Calculated properties

r2SCAN meta-GGA predicts that the (110) surface of Y4GeO8 (Pnma) (ending in O over YO, O and 2 O) has a surface energy γ of 1.63 J m⁻².

r²SCAN+rVV10 predicts that the (001) surface of K2MgCl4 (I4/mmm) (ending in Cl over K) has a surface energy γ of 0.20 J m⁻².

r2SCAN meta-GGA gives the (201) surface of U2Pt2In (P4/mbm) (ending in Pt over U) a surface energy γ of 1.19 J m⁻².

r²SCAN+U gives the Sr$_{2}$Ni(SeO$_{3}$)$_{3}$ (010) surface (#2) (top layer O, then SrSe) a surface energy γ of 0.43 J m⁻².

r²SCAN+rVV10 gives the C$_{8}$H$_{11}$NO$_{7}$ (1$\bar{1}$0) surface (#2) (top layer HO, then O) a surface energy γ of 0.18 J m⁻².

r2SCAN meta-GGA predicts that the BaRuO$_{4}$F (001) surface (#2) (top layer O, then F) has a surface energy γ of 0.31 J m⁻².

r2SCAN meta-GGA predicts that the (201) surface of YSc3O6 (Ia-3) (ending in O over ScO, Sc and 4 O) has a surface energy γ of 1.81 J m⁻².

r2SCAN meta-GGA gives the YNiGe$_{3}$ (001) surface (#65) (top layer half a layer of YGe, then NiGe$_{2}$) a surface energy γ of 1.58 J m⁻².